First-principles data

Calculations on MgTiB4 in #71 with DFT (PBE) yield a density of 3.540 g/cm³, a mean distance to the nearest neighbour of 1.976 Å, a lattice constant a of 3.046 Å, a lattice constant b of 5.281 Å, a lattice constant c of 6.730 Å and a mean distance from Mg to its 12 nearest neighbours of 2.442 Å.
Calculations on Al2InGa9N12 in #8 with SevenNet-0 (machine-learned potential) yield a bulk modulus of 176 GPa.
With PBE+D3, we obtain for MgCd2Te3 in #119 a theoretical band gap of 1.4 eV.
With DFT-LDA, we obtain for bismuth at the niobium position (next to 3 C and 2 N) in Nb3VC2N2 in #187 (x_Bi = 16.7%) (remark: doubtful) a net spin moment of the cell of 0.010 μB and a largest spin moment on one atom of 0.007 μB.
Calculations on Zr substituting for Ti (site 2 of 2) in Ti2NbVO8 in P1 (1 in 6) with r2SCAN meta-GGA (remark: doubtful) yield a net spin moment of the cell of 6 μB.
Measurements on NbS2 (phase not stated) find a formation enthalpy of -356 kJ/mol (298.15 K). Calculations on NbS2 in P42/mnm with AM05 (remark: doubtful: it includes the strain energy of another functional's geometry) yield an energy of formation of -0.9 eV per atom.
With vdW-DF-cx, we obtain for an ultrathin sheet of WMo2S6 in #8 (2 ML) a theoretical band gap of 1.2 eV.
With DFT (PBEsol), we obtain for chalcopyrite silver aluminum selenide in #122 a mean electron mass of 0.12 electron masses.
Calculations on the (11-20) surface of CdHgS2 in R3m (8.3 Å film) with DFT (PBEsol) yield an electron affinity of 4.7 eV.
With DFT (PBEsol), we obtain for a CuPt-ordered Ga0.5Al0.5As(11-20) slab in #160 (t_film = 4.0 Å) a surface energy of 0.6 J/m².
With LDA (VWN), we obtain for the (110) surface of Mg2Pb in Fm-3m (19.6 Å film) (remark: doubtful: it includes the strain energy of another functional's geometry) a surface energy of 0.6 J/m².
With MACE-MPA-0+D3(BJ) (machine-learned potential), we obtain for a neutral vacancy on the sulfur sublattice in a sheet of TiS2 (titanium disulfide) (Ti-rich limit, 48-atom supercell) a defect formation energy of -0.4 eV.
Calculations on magnesium at the titanium position (8-fold site) in Ti5Ge3 in #193 (1 of 20 replaced) with WC (remark: doubtful: it includes the strain energy of another functional's geometry) yield a substitution energy of 1.6 eV.
Calculations on LuAlO3 (LuAP) in #161 with HSE06@PBE yield a theoretical band gap of 7.0 eV.
With DFT (PBEsol), we obtain for a neutral Sn interstitial in Si2GeSn in Pmm2 (32-atom cell) a largest shift of a host atom of 2.323 Å.
In the lab, SiO2 (quartz, P3121) shows a band gap of 9.0 eV (approximate). Calculations on orthorhombic tridymite (silica) in #20 with PBEsol+D3(BJ) yield a theoretical band gap of 5.6 eV.
Calculations on Ge2C3Si3 in #156 with SevenNet-0 (machine-learned potential) yield a volume of 15 Å³ per atom.
Calculations on a neutral Si vacancy (next to 2 Hf, 9 Si, 2 Ti and 1 W) in Hf2TiWSi8 in C222 (24-atom cell, from the pure elements) with PET-OMAD-S (machine-learned potential) yield a defect formation energy of 1.8 eV.
Calculations on CrB-type niobium monoboride with DFT (PBE) (remark: doubtful: it includes the strain energy of another functional's geometry) yield an energy of formation of -0.8 eV per atom.
Calculations on a Li4RhH4(0 0 1) slab in #87 (t_film = 6.0 Å) with r2SCAN meta-GGA (remark: doubtful: it includes the strain energy of another functional's geometry) yield a surface energy of 0.7 J/m².
Calculations on InGaScAlO6 in #146 with DFT (PBEsol) yield an energy of mixing from InGaAl2O6 and InGaSc2O6 in the R3 structure of 20.60 meV/atom.
With HSE06@PBE, we obtain for an AlBNP(11-20) slab in #156 (t_film = 9.5 Å) a theoretical smallest direct gap of 2.408 eV.
Experimentally, InSe (R3m) has a band gap of 1.25 eV (γ, single crystal, 298 K, PL peak energy, exfoliated multilayer flake about 20 nm thick, photoluminescence). With HSE06@PBE, we obtain for γ-indium monoselenide in #160 a theoretical band gap of 0.8 eV.
With PBE+D3(BJ), we obtain for an ultrathin sheet of HgSnSe3 in #156 (3 ML) (remark: doubtful) a work function of 5.9 eV.
Calculations on Ag2BrCl in P4/mmm with HSE06 hybrid DFT yield a theoretical band gap of 2.0 eV.
With DFT (PBE), we obtain for carbon at the nitrogen position in TaMoN2 in #164 (x_C = 12.5%) a density of states within about 0.4 eV of the Fermi level of 0.355 states/eV per atom.
With r2SCAN meta-GGA, we obtain for the (10-10) surface of RuCu2Al6 in P-3m1 (10.6 Å film) (remark: doubtful: it includes the strain energy of another functional's geometry) a surface energy of 1.7 J/m².
With PBE+D3(BJ), we obtain for a SrCdSbF(1 0 0) slab in #129 (t_film = 8.9 Å) (remark: doubtful: it includes the strain energy of another functional's geometry) a surface energy of 0.8 J/m².
Calculations on the (101) surface of LaMn2Si2 in I4/mmm (11.3 Å film) with DFT (PBE) yield a net moment of 0.9 μB per atom.
With DFT (PBE), we obtain for a neutral Pd vacancy (next to 9 Pd and 3 Pt) in PtPd2 in P-3m1 (24-atom cell) (remark: doubtful) a density of states within about 0.4 eV of the Fermi level of 1.554 states/eV per atom.
Calculations on a PtCo2Si6(0 0 1) slab in #71 (t_film = 11.5 Å) with DFT (PBE) yield a density of states within about 0.2 eV of the Fermi level of 0.465 states/eV per atom.
Calculations on a neutral vacancy on the platinum sublattice (site 2 of 2) in Pt2Ni2GeSi3 in #6 (supercell size: 32 atoms, reference: pure elements) with DFT (PBE) (remark: doubtful: it includes the strain energy of another functional's geometry) yield a defect formation energy of 1.6 eV.